Calculated properties

When interstitial H in amorphous In-Ge oxide (In:Ge = 5:1) is calculated with DD-PBE0 (remark: a learned potential made the glass; not checked against measurements), the standard deviation over sites of the (+1/-1) transition level (only hydride configurations counted for charge -1) is 0.19 eV.
We ran DD-PBE0 on Cl on O's site in amorphous In-Zn oxide (In:Zn = 2:1) (remark: a learned potential made the glass; not checked against measurements; some sites trap no further electrons; some of its traps are shallow in r2SCAN, and may ionise in a larger cell) and found that its standard deviation of the (+1/-1) charge transition level over sites is 0.38 eV.
When interstitial hydrogen in amorphous indium titanium oxide (In:Ti = 5:1) is calculated with HSE06 (relaxed in HSE06) (remark: a learned potential made the glass; not checked against measurements; the RPA puts such levels lower in energy; single trapped electrons weren't searched, and may be lower in hybrids; some of its traps are shallow in r2SCAN, and may ionise in a larger cell), the standard deviation of the (+1/-1) charge transition level over sites is 0.20 eV and the std. dev. of ε(+1/-1) across sites, each charge state taken after any hop to lower energy is 0.19 eV.
When an O vacancy in amorphous In-W-Zn oxide (In:W:Zn = 3:1:2) is calculated with HISS (remark: a learned potential made the glass; not checked against measurements; single trapped electrons weren't searched, and may be lower in hybrids; at some sites another trap is over 1 eV lower), the inter-site standard deviation of the ε(+2/0) transition level, same-site charge states is 0.39 eV.
When one H sitting in an O vacancy of amorphous In-W oxide having In:W = 14:1 is calculated with HSE06 (relaxed in HSE06) (remark: a learned potential made the glass; not checked against measurements; the RPA puts such levels lower in energy; single trapped electrons weren't searched, and may be lower in hybrids; some of its traps are shallow in r2SCAN, and may ionise in a larger cell; leaves out sites that trap nothing; at some sites another trap is over 1 eV lower), the standard deviation of the (+1/-1) charge transition level over sites is 0.31 eV and the std. dev. of ε(+1/-1) across sites, each charge state taken after any hop to lower energy is 0.24 eV.
When oxygen vacancy in amorphous indium–tin–zinc oxide (In:Sn:Zn atomic ratio 1:1:1) is calculated with HSE06 (relaxed in HSE06) (remark: a learned potential made the glass; not checked against measurements; the RPA puts such levels lower in energy; leaves out sites that trap nothing; some of its traps are shallow in r2SCAN, and may ionise in a larger cell), the standard deviation of the (+2/0) charge transition level over sites is 0.42 eV, the std. dev. of ε(+2/0) across sites, each charge state taken after any hop to lower energy is 0.34 eV and the inter-site standard deviation of the ε(+2/0) transition level, same-site charge states is 0.33 eV.
We ran HISS on one H sitting in an O vacancy of amorphous In-Y oxide having In:Y = 5:1 (remark: a learned potential made the glass; not checked against measurements; some of its traps are shallow in r2SCAN, and may ionise in a larger cell) and found that its standard deviation of the (+1/-1) charge transition level over sites is 0.27 eV and its std. dev. of ε(+1/-1) across sites, each charge state taken after any hop to lower energy is 0.24 eV.
We ran HSE on interstitial H in amorphous In2O3 (in cells of 150 atoms) (remark: a learned potential made the glass; not checked against measurements; the RPA puts such levels lower in energy; some of its traps are shallow in r2SCAN, and may ionise in a larger cell) and found that its standard deviation of the (+1/-1) charge transition level over sites is 0.34 eV and its std. dev. of ε(+1/-1) across sites, each charge state taken after any hop to lower energy is 0.32 eV.
When oxygen vacancy in amorphous In–Si–O (In:Si = 5:1) is calculated with HISS (remark: a learned potential made the glass; not checked against measurements; leaves out sites that trap nothing; some of its traps are shallow in r2SCAN, and may ionise in a larger cell), the standard deviation of the (+2/0) charge transition level over sites is 0.55 eV, the std. dev. of ε(+2/0) across sites, each charge state taken after any hop to lower energy is 0.49 eV and the inter-site standard deviation of the ε(+2/0) transition level, same-site charge states is 0.55 eV.
We ran HSE on interstitial oxygen in amorphous indium gallium zinc oxide (In:Ga:Zn = 3:1:1) (remark: a learned potential made the glass; not checked against measurements, and a related check on crystals missed) and found that its standard deviation of the (0/-2) charge transition level over sites is 0.21 eV and its site-to-site spread (1σ) in the (0/-2) defect level position above E_v is 0.18 eV.
We ran r²SCAN on oxygen vacancy in amorphous In–Hf–O (In:Hf = 5:1) (remark: a learned potential made the glass; not checked against measurements; the RPA puts such levels lower in energy; leaves out sites that trap nothing; some of its traps are shallow in r2SCAN, and may ionise in a larger cell) and found that its standard deviation of the (+2/0) charge transition level over sites is 0.34 eV, its std. dev. of ε(+2/0) across sites, each charge state taken after any hop to lower energy is 0.32 eV and its inter-site standard deviation of the ε(+2/0) transition level, same-site charge states is 0.38 eV.